[r2SCAN+rVV10] amorphous SiO2 with 2.1 OSiMe3 and 2.1 OH per nm², band of the antisymmetric Si-O stretch of O bonded to two Si (the 3rd highest in wavenumber of 3 such; one mode per cell), 1.5 nm² cell (remark: not checked against measurements; one small patch, and a learned potential made the glass): infrared intensity (per cell, field normal to the surface) = 43 km/mol
[DFT (PBEsol)] clean Si(001)-2×1, band of the symmetric Si-H stretch of SiH2 bonded to two Si (one mode per cell) at the reacting site after the step SiH2(g) → SiH2* (at the two atoms of one dimer (bare Si and bare Si)), 2.4 nm² cell (remark: not checked against measurements; the product may have lower forms): infrared intensity (per cell, field normal to the surface) = 29 km/mol
[r2SCAN+rVV10] β-Si3N4(0001) functionalized with NH2 at 6.0/nm² and NH at 6.0/nm², band of the free N-H stretch of weakly hydrogen-bonded NH2 bonded to Hf and Si (one mode per cell) at the reacting site before the step N-HfCl3* + NH3 → N-HfCl2(NH2)* + HCl (earlier: HfCl4 binds at N-H and loses Cl as HCl), simulation cell of 1.5 nm² (remark: not checked against measurements): infrared intensity (per cell, field normal to the surface) = 0.8 km/mol